At the r2SCAN ΔSCF on r2SCAN+rVV10 geometries level, a C atom (bonded to 3 H and O) of intact adsorbed SiMe3(OMe) on surface-hydroxylated m-ZrO2(-111) (4.5 OH_br/nm²) (adsorbed at a surface density of 0.75 × 10¹⁴ per cm²) (remark: its lab check passed, but had no case like this; a bond of the surface opens) shows a C 1s BE (vs. E_vac of the adsorbate-free surface, one-point calibration to experiment) of 291.17 eV. At the r2SCAN ΔSCF on r2SCAN+rVV10 geometries level, a C atom (bonded to 3 H and Si; one of 3 alike) of intact adsorbed SiMe3F on amorphous HfO2 with 6.7 OH groups/nm² (adsorbed at a surface density of 0.84 × 10¹⁴ per cm²) (remark: its lab check passed, but had no case like this; one small patch, and a learned potential made the glass) shows a C 1s BE (vs. E_vac of the adsorbate-free surface, one-point calibration to experiment) of 289.30 eV. According to PBEsol ΔSCF on r2SCAN+rVV10 geometries, a C atom (bonded to 3 H and C; C-C 1.48 Å) of intact adsorbed acetylacetone (enol) on hydroxylated anatase TiO2(001), with 4.7 terminal OH per nm² (coverage 0.78 per nm²) (remark: the real surface's full reconstruction is left out) has a C 1s BE (vs. E_vac of the adsorbate-free surface, one-point calibration to experiment) of 291.09 eV. According to r2SCAN ΔSCF on r2SCAN+rVV10 geometries, a C atom (bonded to 3 H and C, and to Ru of the surface) of intact adsorbed Mo(NtBu)2(NMe2)2 on 0.25 ML O(hcp)/Ru(0001)-(2×2) (adsorbed at a surface density of 0.57 × 10¹⁴ per cm²) (remark: its lab check passed, but had no case like this) has a C 1s binding energy (referenced to the Fermi level, calibrated to one measured line) of 284.26 eV. At the RPBE ΔSCF on r2SCAN+rVV10 geometries level, a C atom (bonded to H, 2 C and Hf; one of 5 alike) of intact adsorbed HfCp(NMe2)3 on bare Al(111) (coverage 0.91 per nm²) (remark: its lab check passed, but had no case like this; the hole is probably overscreened in this small cell; a charge-transfer final state, so the main line may lie higher) shows a C 1s binding energy (referenced to the Fermi level, calibrated to one measured line) of 285.65 eV. According to HSE06 ΔSCF on r2SCAN+rVV10 geometries, a C atom (in C3H7O2V; bonded to H, O and 2 C) of the adsorbed product of the step O-H* + O-VO(OiPr)2* → (O)2VO(OiPr)* + iPrOH (earlier: VO(OiPr)3 binds at O-H and loses OiPr as iPrOH) on amorphous SiO2 with 4.1 OH groups/nm² (adsorbed at a surface density of 0.69 × 10¹⁴ per cm²) (remark: its lab check passed, but had no case like this; one small patch, and a learned potential made the glass; the surface is metastable, as it has a lower form; the product may have lower forms) has a C 1s BE (vs. E_vac of the adsorbate-free surface, one-point calibration to experiment) of 292.59 eV. According to PBEsol ΔSCF on r2SCAN+rVV10 geometries, a C atom (in C11H24HfN3, which has no bond to the surface; bonded to 3 H and N; one of 6 alike) of reacted HfCp(NMe2)3 (turned into C11H24HfN3 (with H from the slab, with no bond to the surface)) on (111)-oriented TiN with O on every N site of the next growth layer and H attached to one of every three such O atoms (adsorbed at a surface density of 0.62 × 10¹⁴ per cm²) (remark: its lab check passed, but had no case like this; an idealized termination; other products may be lower; the hole is probably overscreened in this small cell; a charge-transfer final state, so the main line may lie higher) has a C 1s binding energy (referenced to the Fermi level, calibrated to one measured line) of 287.12 eV. At the PBEsol ΔSCF on r2SCAN+rVV10 geometries level, a surface C atom (bonded to H and 2 Si, and to O of the adsorbate; 0.3 Å above the adsorbate-free surface's top heavy atom) beside adsorbed atomic O on 4H-SiC(000-1), with one H on each top C atom (coverage 1.02 per nm²) (remark: at best metastable, as a reacted form is lower; a bond of the surface opens) shows a C 1s BE (vs. E_vac of the adsorbate-free surface, one-point calibration to experiment) of 288.04 eV and a binding energy offset of the carbon 1s photoemission peak from the substrate's own peak of 1.89 eV. At the r2SCAN ΔSCF on r2SCAN+rVV10 geometries level, a C atom (bonded to H and 2 C, and to Ru of the surface; one of 3 alike) of intact adsorbed CoCp2 on pristine RuAl(110) (adsorbed at a surface density of 1.00 × 10¹⁴ per cm²) (remark: its lab check passed, but had no case like this; partly dissociated, with a bond stretched by over 18%; may be in another magnetic state; at best metastable, as a reacted form is lower) shows a C 1s binding energy (referenced to the Fermi level, calibrated to one measured line) of 283.91 eV. According to RPBE ΔSCF on r2SCAN+rVV10 geometries, a C atom (bonded to H and 2 C, and to Ni of the surface) of intact adsorbed CpH on clean (010)-oriented NiSi surface (Pnma convention, b shorter than a and c) (adsorbed at a surface density of 0.89 × 10¹⁴ per cm²) (remark: its lab check passed, but had no case like this; the thin slab distorts; the surface is metastable, as it has a lower form) has a C 1s binding energy (referenced to the Fermi level, calibrated to one measured line) of 284.27 eV. According to r2SCAN ΔSCF, an added C atom (bonded to 5 Mo at 1.97 to 2.18 Å; in the electrode's outer plane) at interstitial C (in the electrode's outer plane) in a stack of sandwich of non-crystalline Al2O3 between molybdenum (110) slabs enriched in oxygen by 6.2 atoms per nm² (remark: atoms' shifts narrowly missed their lab check; one small model of the interface; the stack has a lower, rebuilt form; includes a wider rearrangement of the stack; the oxide's binding energies are probably too high) has a C 1s BE (vs. EF, calibrated to one measured line) of 282.63 eV. At the PBEsol ΔSCF on r2SCAN+rVV10 geometries level, a C atom (bonded to H, N and C, and to C of the surface) of intact adsorbed pyridine on (2×1)-reconstructed bare diamond(100) surface with unbuckled dimers (adsorbed at a surface density of 0.99 × 10¹⁴ per cm²) shows a C 1s BE (vs. E_vac of the adsorbate-free surface, one-point calibration to experiment) of 290.99 eV and a binding energy offset of the carbon 1s photoemission peak from the substrate's own peak of -0.07 eV.